According to scalar-relativistic r²SCAN, an isolated Al⁰–Cd⁰ atom pair (lowest electronic state found, the interaction energy over the bare nuclei's repulsion) (remark: not checked against measurements) has a screening function (1.1 Å apart) of 0.00816, a screening function (1.2 Å apart) of 0.00579, a screening function (1.3 Å apart) of 0.00418, a screening function (1.4 Å apart) of 0.00306, a screening function (1.5 Å apart) of 0.00226 and a screening function (1.6 Å apart) of 0.00166.
According to scalar-relativistic r²SCAN, an isolated Zr⁰–I⁰ atom pair (lowest electronic state found, the interaction energy over the bare nuclei's repulsion) (remark: not checked against measurements) has a screening function (0.8 Å apart) of 0.0163, a screening function (0.9 Å apart) of 0.0116 and a screening function (1 Å apart) of 0.00859.
According to scalar-relativistic r²SCAN, an isolated pair of neutral Ru and Cs atoms (lowest electronic state found, the interaction energy over the bare nuclei's repulsion) (remark: not checked against measurements) has a screening function (2.4 Å apart) of -5.26e-05.
At the scalar-relativistic r²SCAN level, an isolated Ag⁰–Ir⁰ atom pair (lowest electronic state found, the interaction energy over the bare nuclei's repulsion) (remark: not checked against measurements; lacks spin-orbit coupling, which matters here) shows a screening function (1.1 Å apart) of 0.00355, a screening function (1.2 Å apart) of 0.00248, a screening function (1.3 Å apart) of 0.00172, a screening function (1.4 Å apart) of 0.00118, a screening function (1.5 Å apart) of 0.000799 and a screening function (1.6 Å apart) of 0.000532.
According to scalar-relativistic r²SCAN, an isolated Cu⁰–La⁰ atom pair (lowest electronic state found, the interaction energy over the bare nuclei's repulsion) (remark: not checked against measurements) has a screening function (0.7 Å apart) of 0.0215, a screening function (0.8 Å apart) of 0.0145 and a screening function (0.9 Å apart) of 0.00957.
At the scalar-relativistic r²SCAN level, an isolated Ge⁰–Sb⁰ atom pair (lowest electronic state found, the interaction energy over the bare nuclei's repulsion) (remark: not checked against measurements) shows a screening function (2.2 Å apart) of -0.000219.
According to scalar-relativistic r²SCAN, an isolated Re⁰–Bi⁰ atom pair (lowest electronic state found, the interaction energy over the bare nuclei's repulsion) (remark: not checked against measurements) has a screening function (1 Å apart) of 0.00410 and a screening function (1.1 Å apart) of 0.00291.
According to scalar-relativistic r²SCAN, an isolated pair of neutral H and K atoms (lowest electronic state found, the interaction energy over the bare nuclei's repulsion) (remark: not checked against measurements) has a screening function (0.05 Å apart) of 0.717, a screening function (0.07 Å apart) of 0.644, a screening function (0.1 Å apart) of 0.551, a screening function (0.125 Å apart) of 0.488, a screening function (0.15 Å apart) of 0.437 and a screening function (0.2 Å apart) of 0.361.
At the scalar-relativistic r²SCAN level, an isolated pair of neutral Sc and In atoms (lowest electronic state found, the interaction energy over the bare nuclei's repulsion) (remark: not checked against measurements) shows a screening function (0.7 Å apart) of 0.0276, a screening function (0.8 Å apart) of 0.0191, a screening function (0.9 Å apart) of 0.0137, a screening function (1 Å apart) of 0.0101, a screening function (1.1 Å apart) of 0.00747 and a screening function (1.2 Å apart) of 0.00555.
According to scalar-relativistic r²SCAN, an isolated pair of neutral Li and Hf atoms (lowest electronic state found, the interaction energy over the bare nuclei's repulsion) (remark: not checked against measurements) has a screening function (0.125 Å apart) of 0.366, a screening function (0.15 Å apart) of 0.314, a screening function (0.2 Å apart) of 0.232, a screening function (0.25 Å apart) of 0.175, a screening function (0.3 Å apart) of 0.137 and a screening function (0.35 Å apart) of 0.109.
At the scalar-relativistic r²SCAN level, an isolated pair of neutral B and Ag atoms (lowest electronic state found, the interaction energy over the bare nuclei's repulsion) (remark: not checked against measurements) shows a screening function (1.5 Å apart) of 0.000487, a screening function (1.6 Å apart) of -0.000144 and a screening function (1.8 Å apart) of -0.000894.
According to scalar-relativistic r²SCAN, an isolated pair of neutral C and Bi atoms (lowest electronic state found, the interaction energy over the bare nuclei's repulsion) (remark: not checked against measurements; lacks spin-orbit coupling, which matters here) has a screening function (1.4 Å apart) of 0.00149, a screening function (1.5 Å apart) of 0.000621, a screening function (1.6 Å apart) of 1.34e-05, a screening function (1.8 Å apart) of -0.000637 and a screening function (2 Å apart) of -0.000831.
According to scalar-relativistic r²SCAN, an isolated pair of neutral C and Os atoms (lowest electronic state found, the interaction energy over the bare nuclei's repulsion) (remark: not checked against measurements; lacks spin-orbit coupling, which matters here) has a screening function (1.4 Å apart) of -0.000861 and a screening function (1.5 Å apart) of -0.00136.
At the scalar-relativistic r²SCAN level, an isolated O⁰–Xe⁰ atom pair (lowest electronic state found, the interaction energy over the bare nuclei's repulsion) (remark: not checked against measurements) shows a screening function (0.2 Å apart) of 0.254, a screening function (0.25 Å apart) of 0.196, a screening function (0.3 Å apart) of 0.155, a screening function (0.35 Å apart) of 0.126, a screening function (0.4 Å apart) of 0.104 and a screening function (0.45 Å apart) of 0.0849.
At the scalar-relativistic r²SCAN level, an isolated V⁰–Sb⁰ atom pair (lowest electronic state found, the interaction energy over the bare nuclei's repulsion) (remark: not checked against measurements; r2SCAN's free V atom has a configuration that isn't the lowest in CCSD(T)) shows a screening function (1.6 Å apart) of 0.00120, a screening function (1.8 Å apart) of 0.000464, a screening function (2 Å apart) of 2.57e-05, a screening function (2.2 Å apart) of -0.000193 and a screening function (2.4 Å apart) of -0.000291.
At the scalar-relativistic r²SCAN level, an isolated H⁰–He⁰ atom pair (lowest electronic state found, the interaction energy over the bare nuclei's repulsion) (remark: not checked against measurements) shows a screening function (1.2 Å apart) of 0.0423, a screening function (1.3 Å apart) of 0.0340, a screening function (1.4 Å apart) of 0.0271, a screening function (1.5 Å apart) of 0.0214, a screening function (1.6 Å apart) of 0.0167 and a screening function (1.8 Å apart) of 0.00990.